First-principles data

## Ba-Sr-Mg compound BaSr5Mg6 (space group Cmmm)
r²SCAN results
lightness in the CIE L*a*b* color space: 81
CIELAB a* (+ red, − green): -6
b* value: 0.00
C* (CIELAB color): 6

## L12 NbRu3
r²SCAN results
lightness in the CIE L*a*b* color space: 82
CIELAB a* (+ red, − green): 0.00
b* value: -9
C* (CIELAB color): 9

## SrRhPdSnSb (space group P4/nmm)
r²SCAN results
lightness in the CIE L*a*b* color space: 78
CIELAB a* (+ red, − green): -1
b* value: 18
C* (CIELAB color): 18

## La-Cu-Al compound La3Cu2Al7 (space group R-3m)
r²SCAN results
lightness in the CIE L*a*b* color space: 84
CIELAB a* (+ red, − green): -1
b* value: 1
C* (CIELAB color): 2

## La8NSe4S3 (space group R-3m)
r²SCAN+rVV10 results
lightness in the CIE L*a*b* color space: 50
CIELAB a* (+ red, − green): 36
b* value: 9
C* (CIELAB color): 37

## Y-Ti-Co compound YTi2Co3 (space group P4/mmm)
r²SCAN results
lightness in the CIE L*a*b* color space: 77
CIELAB a* (+ red, − green): 0.00
b* value: -3
C* (CIELAB color): 3

## Ti2P (space group I4/mmm)
r²SCAN results
lightness in the CIE L*a*b* color space: 77
CIELAB a* (+ red, − green): 5
b* value: 8
C* (CIELAB color): 9

## La2Mo2N5 (space group P4/mmm)
r²SCAN results
lightness in the CIE L*a*b* color space: 70
CIELAB a* (+ red, − green): -2
b* value: 1
C* (CIELAB color): 2